First-principles data

crystal, symmetry, system, method, remark, result
Hf2Fe7, C2/m, +1.12% shear deformation between [100] and [010], GGA-PBEsol, -, mean density of states in a window of roughly ±0.2 eV centred on EF 0.992 states/eV per atom; degree of spin polarisation around EF -21.74 %; maximum local spin moment 2.114 Bohr magnetons; E_strain 0.294 meV per atom; τ 0.637 GPa
Fe2In3, P-3m1, -, DFT-LDA, -, mean density of states in a window of roughly ±0.2 eV centred on EF 0.759 states/eV per atom; degree of spin polarisation around EF -58.08 %; Voigt–Reuss–Hill shear modulus 34.92 GPa; VRH Young's modulus 94.15 GPa; C11 147.5 GPa; C12 112.6 GPa
Sr5CaCd4, P4/mmm, -, vdW-DF-cx, -, mean density of states in a window of roughly ±0.2 eV centred on EF 0.779 states/eV per atom
Na2CuSnCl6, R3, -, optB86b-vdW, -, mean density of states in a window of roughly ±0.2 eV centred on EF 0.190 states/eV per atom
NiRhCu3, Imm2, on the lattice of CoNiCu3, HSE, -, mean density of states in a window of roughly ±0.2 eV centred on EF 0.488 states/eV per atom
CeCoSi, P4/nmm, +1.5% uniaxial strain parallel to [001], r2SCAN+rVV10, -, mean density of states in a window of roughly ±0.2 eV centred on EF 0.984 states/eV per atom; degree of spin polarisation around EF 82.18 %; maximum local spin moment 0.703 Bohr magnetons
Ti2ReSSe5, Cm, using the Mo2ReSSe5 cell parameters, HSE06+D3(BJ), -, mean density of states in a window of roughly ±0.2 eV centred on EF 0.460 states/eV per atom
PdCu5Sn2, Pmm2, -, GGA-PBEsol, -, mean density of states in a window of roughly ±0.2 eV centred on EF 0.304 states/eV per atom
MoAgPt, Cmmm, -, HSE, -, mean density of states in a window of roughly ±0.2 eV centred on EF 0.564 states/eV per atom; Voigt–Reuss–Hill shear modulus 74.87 GPa; VRH Young's modulus 199.0 GPa; Voigt-Reuss-Hill Poisson ratio ν_VRH 0.329; longitudinal wave speed cL in a polycrystal 4.575 km s⁻¹; shear sound speed (polycrystalline) 2.309 km s⁻¹
Au4B, R-3m, -, SCAN, -, mean density of states in a window of roughly ±0.2 eV centred on EF 0.324 states/eV per atom
Mn3Co2PtNi2, Fmmm, -, GGA-PBEsol, doubtful, mean density of states in a window of roughly ±0.2 eV centred on EF 1.033 states/eV per atom; degree of spin polarisation around EF 14.32 %; Voigt–Reuss–Hill shear modulus 125.2 GPa; VRH Young's modulus 314.2 GPa; maximum local spin moment 2.909 Bohr magnetons; Voigt-Reuss-Hill Poisson ratio ν_VRH 0.255
Cu2HfP2, P-3m1, "-1.5% biaxial strain in the (0001) plane, other dimensions held", GGA-PBEsol, -, mean density of states in a window of roughly ±0.2 eV centred on EF 0.134 states/eV per atom; E_strain 7.653 meV per atom; mean biaxial stress (tension positive) -5.693 GPa